Calculated properties

B3 (zinc blende) GaN containing 12.5 at.% substitutional Zn (cation-site basis) and 4.17% compensating V_N (N-site basis), zero external stress, random alloy modelled by one Ga$_{42}$Zn$_{6}$N$_{46}$ SQS by r²SCAN+rVV10 => crystal volume per cation-sublattice site 23.05 Å^3
a stack of SiO2 on the polar faces of 4H-SiC, interface 1, the Si face, (0001), of 4H-SiC against SiO2 by DFT (r2SCAN) (remark: one small model of the interface; the same calculation in HSE06 missed its lab check) => valence band offset (VBM of 4H-SiC less that of amorphous SiO2) 1.77 eV, conduction band offset (CBM of amorphous SiO2 less that of 4H-SiC) 1.99 eV
3C-SiC (space group F-43m) by PBEsol (partly with r²SCAN force constants) => maximum phonon frequency 28.6 THz, orientation-averaged slow shear wave velocity 7.11 km/s, direction-averaged v$_{FT}$ 8.35 km/s, longitudinal speed of sound v$_{L}$ averaged over all directions 12.3 km/s
gaseous Al(CH2Ph)Cl2⁻, doublet, anion of: (benzyl)dichloroaluminium by ωB97X-D3(BJ) => aluminum–carbon distance (centre to ligand) 2.015 Å, aluminum–chlorine distance (centre to ligand) 2.212 Å, narrowest C–Al–Cl angle 104 °, maximum bond angle θ(C-Al-Cl) 107 °, Cl–Al–Cl valence angle 107 °
Rh$_{2}$Si (space group Pnma), Rh-rich by 0.2 at.% by r²SCAN + transition-state theory with r²SCAN vibrations (remark: this method missed its lab check on diffusion in compounds; a lower path may exist) => activation energy for net-transport (not tracer) diffusion of Si along the a axis at 300 °C 3.06 eV, log₁₀(D$_{a}$ / cm² s⁻¹) for net Si transport at 100 °C (non-tracer) -43.8, log₁₀(D$_{a}$ / cm² s⁻¹) for net Si transport at 300 °C (non-tracer) -29.5, log₁₀(D$_{a}$ / cm² s⁻¹) for net Si transport at 400 °C (non-tracer) -25.5, pre-exponential factor of the net-transport (not tracer) diffusion coefficient of Si along a 0.003 cm²/s, activation volume for net-transport (non-tracer) diffusion of Si along the a axis 0.92 atomic volumes
HfZrO4 (space group P-1), interstitial C, an ordered alloy by DD-RSH-CAM (remark: a further charge may be stable; a lower state may be missing; this method missed its lab check) => highest stable charge state 4 e, minimum stable charge state 0.00 e
CH3CH2NHCH3 adsorbed on Ru(10-15) by detailed balance with unit sticking on optB88-vdW//rev-vdW-DF2 (remark: the same calculation in rev-vdW-DF2 missed its lab check on binding energies) => log10 k$_{des}$(200 °C) in s⁻¹ -1.0, log10 k$_{des}$(300 °C) in s⁻¹ 2.2, log10 k$_{des}$(400 °C) in s⁻¹ 4.4
MoSe$_{2}$/WSe$_{2}$/MoSe$_{2}$ van der Waals heterostructure with the stacking sequence AbA/BcB/AbA, anion positions in capital letters, lowest plane first, strained to remove the lattice mismatch by DFT (LDA) (remark: not checked against measurements; the LDA lacks long-range dispersion) => interlayer binding energy per interface 12.57 meV/Å²
amorphous InGaZnO_x (In/Ga/Zn molar ratio 3/2/1), Ga atom (bonded to 6 O; 3.31 Å from the defect) at interstitial H (charge -1; as H on metal; nearest metals Ga at 1.6 Å, In at 2.5 Å, In at 2.7 Å, Ga at 3.2 Å and Ga at 3.3 Å) by LAK on r²SCAN geometries (remark: such values missed their lab check; a learned potential made the glass; usually not the lowest form at this charge; includes a lasting rearrangement of the glass) => NQCC C_Q for Ga-71 9.8 MHz
cubic boron arsenide, F replacing As by hybrid DFT (HSE06) => closest fluorine–boron distance, charge state +1 1.41 Å, off-centre displacement of the F atom at charge +1 0.66 Å, closest fluorine–boron distance, charge state 0 1.40 Å, off-centre displacement of the F atom at charge 0 0.71 Å, closest fluorine–boron distance, charge state -1 1.39 Å, off-centre displacement of the F atom at charge -1 0.73 Å
the gas-phase reaction ZnH(NMe2) → Zn + HNMe2 by r²SCAN-D4//PBE0-D3(BJ) (remark: not checked against measurements) => ΔH^‡(298 K), single step 218.4 kJ mol⁻¹
hydrogenated amorphous carbon (a-C:H) with 36% H (modelled as C96H54), one Xe atom, at one cell's lowest site, centred 2.62 Å from the nearest atom of the undisturbed glass, closest contact Xe to H 2.72 Å, at rest by r²SCAN+rVV10 (remark: the glass is a bond-switching model) => Xe Bader charge 0.03 e, maximum atomic displacement of the glass 0.12 Å, glass strain energy 0.03 eV
[CeCl(OH)(H$_{2}$O)$_{6}$]⁺(aq), dodecahedral, doublet by B3LYP-D4/C-PCM with no outer waters => r(Ce–Cl) 2.988 Å, Ce–O(hydroxide) bond distance 2.228 Å, r$_{min}$(Ce–O$_{water}$) 2.597 Å, longest Ce–water bond distance 2.717 Å
a single Cu adatom on monolayer 1T-PtSe2 by transition-state theory on r²SCAN+rVV10 (remark: this method missed its lab check on barriers; may depend on the cell and k-mesh) => rate constant k$_{hop}$(25 °C) per path, easiest direction 1.1e+09 s⁻¹, rate constant k$_{hop}$(100 °C) per path, easiest direction 4.8e+09 s⁻¹, rate constant k$_{hop}$(250 °C) per path, easiest direction 2.7e+10 s⁻¹, rate constant k$_{hop}$(400 °C) per path, easiest direction 6.9e+10 s⁻¹
bixbyite In2O3 (space group Ia-3), C on O's site next to C on O's site, charge +2, C2 symmetry, atom: one of the defect's two C, with 1 C and 2 In as neighbours by DFT (r2SCAN) => Einstein wavenumber ν̃_E in the stiffest direction with the remaining atoms held fixed 1337 cm⁻¹, ν̃_E (intermediate-stiffness axis, all other atoms fixed) 451 cm⁻¹, ν̃_E (softest axis, all other atoms fixed) 217 cm⁻¹
interface between fcc Cu(111) and C49-type ZrSi$_{2}$(001), listed bottom to top, common cell with 19:4 surface unit cells, peak strain 2.4%, successive crystals' close-packed directions rotated 1° by DFT (r2SCAN) (remark: this method missed its lab check; an idealized interface) => W$_{ad}$ of the Cu/ZrSi$_{2}$ interface with Cu below 2.31 J/m²